| formula | symmetry | system | functional | remark | result |
|---|---|---|---|---|---|
| polar o-Hf0.5Zr0.5O2 with 6.25% of the cations replaced by Si | - | (111) film, 0% biaxial strain, Hf15Zr15Si2O64 SQS cell, single domain, axis 1 = long axis, axis 3 ∥ P (fluorite reference) | r2SCAN+rVV10 | not checked against measurements | clamped-film piezoelectric coefficient d33,f along the film normal -3.95 pm/V |
| AlN | - | native N interstitial, charge -2, spin 1/2, about Cs symmetry, nucleus: N with 4 Al at 1.82 to 1.97 Å, 2.46 Å from the atom with the most spin | HSE06 | this charge is never the stable one | isotropic hyperfine parameter A_iso of ¹⁴N 16.7 MHz; dipolar hyperfine coupling T of ¹⁴N (A∥ = A_iso + 2T) 2.96 MHz; e²Qq/h (¹⁴N) -0.74 MHz; ηQ 0.85; site spin magnetisation (Voronoi-cell integration) 0.058 electrons; s-orbital spin population in the atom's PAW sphere 0.006 electrons |
| Au3In | Pmmn | DFT-r2SCAN optimised structure, a0 < c0 < b0 | PBEsol | - | Fermi velocity averaged over the Fermi surface 12.3 ×10⁵ m/s |
| free-standing HfO2 slab (parent phase: polar orthorhombic Pca21, orientation: (100), cation layers: 6) | - | polar axis: c, surface substitution: one O by 2 Cl, substitutions per face: 1, cell area: 25 Å² | r2SCAN+rVV10 | not checked against measurements | bond length averaged over cation layer 1 as counted from each of the two surfaces 2.144 Å; bond length averaged over cation layer 2 as counted from each of the two surfaces 2.135 Å; bond length averaged over cation layer 3 as counted from each of the two surfaces 2.132 Å |
| reaction RuF4* → RuF3* + F* on Al-terminated RuAl(100) precovered with 11.2 F per nm² | - | A = 1.07 nm² | r2SCAN+rVV10//rev-vdW-DF2 | the same calculation in rev-vdW-DF2 missed its lab check on clean surfaces' barriers; the surface itself rearranges; the layer rearranges into a higher form than its reference, and a lower one may exist; may include the slab's own magnetism; the top lies below the separated reactants or products | forward activation barrier from the adsorbed reactant 0.77 eV; reverse reaction barrier with respect to separately adsorbed products -0.13 eV |
| single gas-phase pair of neutral Si and Ir atoms | - | lowest state identified, spin-unrestricted SCF | scalar-relativistic r2SCAN | - | number of excess majority-spin electrons at a distance of 1.2 Å 1; number of excess majority-spin electrons at a distance of 1.3 Å 1; number of excess majority-spin electrons at a distance of 1.4 Å 1; number of excess majority-spin electrons at a distance of 1.5 Å 1; number of excess majority-spin electrons at a distance of 1.6 Å 1; number of excess majority-spin electrons at a distance of 1.8 Å 1 |
| a free-standing (101) film of 8 cation layers cut from polar orthorhombic (Pca21) Hf0.5Zr0.5O2 | - | polar axis c, Hf and Zr in alternate planes, with 3 × (O replaced by NH) on each face per 37 Å² cell | HSE06 on r2SCAN+rVV10 geometries | not checked against measurements | parent bulk phase energy with the monoclinic (P21/c) bulk set to zero 66.5 meV per cation |
| fluorinated wurtzite ZnO(10-10), with 11.9 F per nm² | - | band of the antisymmetric Zn-F stretch of F bonded to three Zn (mixed with the skeletal bend at Zn bonded to four F and O; skeletal bend at Zn bonded to two F and two O; 12 modes per cell), simulation cell of 1.3 nm² | PBEsol | - | mean bond length ⟨r⟩ of the stretching bonds 2.018 Å |
| NH3 adsorbed on clean cubic TaN(100) (distorted) | - | undissociated, 0.65 molecules/nm² | rev-vdW-DF2 | the thin slab distorts; the surface is metastable, as it has a lower form | d_min(N_ads-Ta_surf) 2.28 Å |
| gas-phase reaction Pt(MeCp)2 → Pt(MeCp) + MeCp | - | - | CCSD(T)//PBE0-D3(BJ) | not checked against measurements | DH_298 (bond dissociation enthalpy) 337.1 kJ/mol |
| NH2O⁻ attack on cluster-modeled low-k organosilicate (SiF3-CH3) in water with Si-C bond rupture | - | with 3 extra explicit water molecules and 1 M etchant, via an associative route | ωB97M-V/SMD//B3LYP-D4 | this method missed its lab check; the change with temperature is unreliable | ΔG‡ at 80 °C (maximum rise in G from the reactants or any prior minimum) 125.7 kJ/mol; log10 of the Eyring rate constant per bond (s⁻¹) at 80 °C and 1 M etchant -5.7 |
| HfCo6Ge6 | P6/mmm | r2SCAN-optimized geometry | HSE06 + Boltzmann transport with a constant mean free path | the same calculation in r2SCAN missed its lab check; so anisotropic that a polycrystal's value can lie far from the mean | apparent carrier conc. n_Hall at 295 K (from magnitude of avg. RH) 3.47 ×10²² cm⁻³; Hall mobility per nm of mean free path at 295 K 1.09 cm² V⁻¹ s⁻¹ |
| the reaction SiHCl* → SiH* + Cl* on Mo/Si-terminated tetragonal MoSi2(110) | - | - | harmonic transition-state theory on r2SCAN+rVV10//rev-vdW-DF2 | the same calculation in rev-vdW-DF2 missed its lab check on barriers | log10(k1/s⁻¹), forward step, T = 200 °C 11.1; log10(k1/s⁻¹), forward step, T = 300 °C 11.4; log10(k1/s⁻¹), forward step, T = 400 °C 11.6; log10 of the site-normalized backward rate constant in s⁻¹ at unit coverages, 300 °C 8.5 |
| attack by two HF(aq) on the SiN_x model cluster Si(OH)3-NHSiH3 with rupture of the Si–N bond | - | 3 additional explicit water molecules, 1 M preassociated etchant, associative pathway | ωB97M-V/SMD//B3LYP-D4 | this method missed its lab check; ωB97M-V's Si-N barriers are far below those from measured etch rates | ΔG‡ at 25 °C (maximum rise in G from the reactants or any prior minimum) 32.3 kJ/mol; decadic logarithm of the Eyring–Polanyi rate per bond in s⁻¹ at 25 °C with the pre-formed etchant complex at 1 mol dm⁻³ 7.1 |
| gas-phase ion-pair formation e⁻ + AlH2(iBu) → AlH2⁻ + iBu⁺ (rearranged) + e⁻ | - | - | ωB97M-V//ωB97X-D3(BJ) | not checked against measurements | thermochemical threshold Eth(0 K) 8.64 eV |
| Ge3≡Ge• center near the Ge(001)/nitrided GeO2 interface | - | depth 0.9 Å in Ge at interface 2, EF at the Ge valence-band maximum, relative to isolated H2 molecules | HSE06 | one site in one model; not checked against measurements | formation energy relative to the H-passivated site (q = +1) 0.95 eV; formation energy relative to the H-passivated site (q = 0) 0.62 eV; formation energy relative to the H-passivated site (q = -1) 0.68 eV |
| P21/c monoclinic ZrO2 with 12.5% La and 6.25% Ti cation-site substitution and 3.12% compensating O-site vacancies | - | zero pressure, one Zr26La4Ti2O62 SQS | r2SCAN+rVV10 | - | mean Bader charge on La atoms 2.15 e; mean Bader charge on Zr atoms 2.67 e; mean Bader charge on Ti atoms 2.33 e; mean Bader charge on O atoms -1.33 e |
| a-InZnO (In:Zn = 1:2) | - | H atom (neighbours Zn at 1.66 Å (which has 3 O), Zn at 1.80 Å (4 O); nearest O at 2.38 and 2.61 Å) at interstitial H (charge 0; as H on metal; nearest metals Zn at 1.7 Å, Zn at 1.8 Å, Zn at 2.5 Å, Zn at 3.1 Å and In at 3.3 Å) | r2SCAN | a learned potential made the glass; the structure isn't a minimum in HSE06; this form is never the stable one in HSE06 | one-third of the trace of the ¹H hyperfine tensor 311 MHz; ¹H hyperfine interaction along the principal axis of weakest coupling 310 MHz; ¹H A-tensor principal value (middle by absolute value) 311 MHz; largest-magnitude eigenvalue of the ¹H hyperfine matrix 313 MHz |
| a-GaZnO (Ga:Zn = 5:1) | - | O atom (bonded to 3 Ga; to 2 Ga and 1 Zn without the defect; 2.08 Å from the defect) at an O vacancy (charge +2; the missing O was bonded to 2 Ga and 1 Zn; nearest metals Ga at 2.0 Å, Zn at 2.4 Å, Ga at 2.9 Å, Ga at 3.0 Å and Ga at 3.1 Å) | LAK on r2SCAN geometries | such values missed their lab check; a learned potential made the glass; includes a lasting rearrangement of the glass | ¹⁷O QCC (C_Q) 6.53 MHz |
| antipolar orthorhombic Pbca HfO2 with a tin cation fraction of 3.12% | - | zero pressure, one Hf31SnO64 SQS | r2SCAN | not checked against measurements | shortest edge length of the pseudo-cubic unit cell 5.006 Å; intermediate edge length of the pseudocubic cell 5.062 Å; longest pseudocubic lattice parameter 5.228 Å |
| substitutional Pt at the W site 3.1 Å below the Si-terminated (112) surface of tetragonal WSi2 | - | - | r2SCAN+rVV10 on rescaled rev-vdW-DF2 geometries | the same calculation in rev-vdW-DF2 missed its lab check on pure metals | energy to replace one tungsten atom with platinum using the elemental solids as reservoirs 0.66 eV; E_seg (vs. equivalent site 5.1 Å deep, negative when this site is preferred) -0.50 eV |
| O vacancy near the amorphous Al2O3/amorphous InGaZnO4 interface | - | 1.4 Å into the amorphous Al2O3 from interface 2, total charge +2, reaction: H in the O vacancy + H on a nearby anion → the vacancy + H2 | r2SCAN + transition-state theory with a kT/h prefactor | one path at one site in one model; the end differs between HSE06 and r2SCAN; not checked against measurements | log10 of the ZPE-corrected reverse rate constant in s⁻¹ at 125 °C 1.9; log10 of the ZPE-corrected reverse rate constant in s⁻¹ at 400 °C 6.7 |
| gas-phase dissociative ionization e⁻ + Ti(CH2SiMe3)Cl3 → TiCl3⁺ + CH2SiMe3 + 2 e⁻ | - | - | PBE0-D3(BJ)//ωB97X-D3(BJ) | not checked against measurements | thermochemical threshold Eth(0 K) 11.33 eV |
| cleavage of adsorbed SiCl3F into adsorbed SiCl2F and one Cl adatom on the Si-terminated (021) face of TiSi2 in the C49 structure (lattice constants ordered a < c < b) | - | - | r2SCAN+rVV10//rev-vdW-DF2 | not checked against measurements | reaction energy relative to isolated adsorbed species, without coadsorbate interactions -1.24 eV |